Calculated properties

We ran HSE06@PBE on trigonal Al2BN3 (P3m1, no. 156) and found that its calculated energy band gap is 5.73 eV.

When fluorite-type SiO2 (Fm-3m, no. 225) is calculated with GW (G0W0 from PBE), the calculated energy band gap is 3.52 eV. In the lab, SiO2 (quartz, P3121) shows a band gap of 9.0 eV (approximate).

We ran r²SCAN+rVV10 on GaAlSb2 (P3m1) (-1% biaxial strain in the (11-20) plane) and found that its calculated energy band gap is 0.45 eV.

When monoclinic NbPtS4 (C2/m, no. 12) is calculated with LDA, the calculated energy band gap is 0.00 eV.